We ran r2SCAN+rVV10 on Li3Pd4Te in I4/mmm and found that its density is 8.25 g/cm³, its cohesive energy is 3.60 eV/atom and its states at Fermi level is 0.309 per eV per atom.
We ran r²SCAN on orthorhombic potassium niobate and found that its density is 4.59 g/cm³, its energy above competing phases is -65 meV/atom and its cohesive energy is 5.94 eV/atom. In experiments on it, the density is 4.62 g/cm³ (distorted perovskite).
When Ba3Lu2O6 in I4/mmm is calculated with r²SCAN, the density is 7.20 g/cm³, the energy above competing phases is 16 meV/atom and the cohesive energy is 6.16 eV/atom.
We ran r²SCAN on cobalt pyrovanadate in P21/c and found that its density is 4.37 g/cm³, its energy above competing phases is -8 meV/atom and its cohesive energy is 5.60 eV/atom.
When YAuSi in P63/mmc is calculated with r²SCAN, the density is 8.40 g/cm³, the energy above competing phases is -29 meV/atom, the cohesive energy is 4.99 eV/atom and the states at Fermi level is 0.44 per eV per atom.
We ran r2SCAN+rVV10 on Sc2IrGa8 in P4/mmm and found that its density is 7.55 g/cm³, its energy above competing phases is 1 meV/atom, its cohesive energy is 4.21 eV/atom and its states at Fermi level is 0.32 per eV per atom.
When sodium yttrium oxide in C2/c is calculated with r²SCAN, the density is 4.40 g/cm³, the energy above competing phases is -126 meV/atom and the cohesive energy is 5.77 eV/atom.
When La2GaN3 in C2/c is calculated with r²SCAN, the density is 6.92 g/cm³, the energy above competing phases is -26 meV/atom and the cohesive energy is 5.43 eV/atom. Measurements on La2GaN3 (phase not stated) find a density of 6.97 g/cm³ (167 K, calculated from X-ray cell).
We ran r2SCAN+U on CoTi2O2(PO4)2 in P21/c and found that its density is 3.60 g/cm³ and its energy above competing phases is -14 meV/atom.
When MnCoP in Pnma is calculated with r²SCAN, the density is 7.10 g/cm³, the energy above competing phases is -103 meV/atom, the cohesive energy is 4.41 eV/atom and the states at Fermi level is 0.29 per eV per atom.
We ran r²SCAN on PdGeS in Pca21 and found that its density is 6.77 g/cm³, its energy above competing phases is -29 meV/atom and its cohesive energy is 4.14 eV/atom.
We ran r²SCAN on Ag2GeS3 in Cmc21 and found that its density is 4.76 g/cm³, its energy above competing phases is 5 meV/atom and its cohesive energy is 3.38 eV/atom. In experiments on Ag2GeS3 (Cmc21), the density is 4.828 g/cm³ (orthorhombic, calculated from lattice parameters, X-ray).
We ran r²SCAN on Zr2RhCu in P21/m and found that its density is 8.10 g/cm³, its energy above competing phases is -12 meV/atom, its cohesive energy is 5.71 eV/atom and its states at Fermi level is 0.55 per eV per atom.
We ran r²SCAN on CaMn3Al9 in C2/m and found that its density is 3.57 g/cm³, its energy above competing phases is 3 meV/atom, its cohesive energy is 3.66 eV/atom and its states at Fermi level is 0.39 per eV per atom.
We ran r²SCAN on Ti8O2N3 in C2/m and found that its density is 5.10 g/cm³, its energy above competing phases is 73 meV/atom, its cohesive energy is 6.22 eV/atom and its states at Fermi level is 0.57 per eV per atom.
When ordered Mg0.25Hg0.25Zn0.5Te in I-42m is calculated with r2SCAN+rVV10, the density is 5.81 g/cm³, the energy above competing phases is 18 meV/atom and the cohesive energy is 2.54 eV/atom.